First-principles data

GFN1-xTB (tight binding) predicts that triclinic Cu₂HgBr₂I₂ (#1) has a lowest optical phonon at the zone centre (negative if imaginary) of 49.43 cm⁻¹.

SCAN gives hexagonal AgCuS (#194) (keeping the NaCuS lattice) a density of states within about 0.2 eV of the Fermi level of 0.058 states/eV per atom.

PBEsol predicts that tetragonal CuAl₂AsS₂ (#119) (remark: doubtful) has a static permittivity of 10.

r2SCAN gives tetragonal ordered Mg₀.₂₅Cd₀.₂₅Zn₀.₅O (#121) a mean electron mass of 0.22 m_e.

LDA predicts that RuCo2GeSi2 (P4mm) (remark: doubtful) has a volume of 11 Å³/atom.

PET-MAD-S 1.6 (machine-learned potential) gives Al5P2Sb3 (I-4m2) an elastic constant C44 of 45.38 GPa, a Poisson's ratio (Hill average) of 0.261, a Vickers hardness (empirical estimate) of 5.178 GPa, a longitudinal speed of sound in a polycrystal of 5.392 km/s, a transverse speed of sound in a polycrystal of 3.069 km/s and an elastic Debye temperature of 344.4 K.

PET-MAD-S 1.6 (machine-learned potential) predicts that tetragonal PbCd₄SeTe₄ (#139) has a lowest optical phonon at the zone centre (negative if imaginary) of 23.81 cm⁻¹.

M06-HF gives monoclinic MgPb₂SnSe₄ (#12) (at 2 GPa) a calculated band gap of 4.5 eV.

HISS gives tetragonal AuCuIn₂Te₄ (#121) a volume of 31 Å³/atom.

rSCAN gives tetragonal CaPdRuSi₂ (#119) (remark: doubtful: it includes the strain energy of another functional's geometry) an energy of formation of -0.8 eV/atom.

r²SCAN+D3(BJ) gives AgAuBr2Cl2 (P-1) (-3% biaxial strain in the (001) plane) a lattice constant a of 3.990 Å, a lattice constant b of 6.494 Å, a lattice constant c of 12.40 Å, a density of 5.857 g/cm³, a mean distance to the nearest neighbour of 2.425 Å and a shortest distance from Au to its first shell of neighbours of 2.313 Å.

r2SCAN gives rhombohedral MgZrN₂ (#166) a volume of 11 Å³/atom.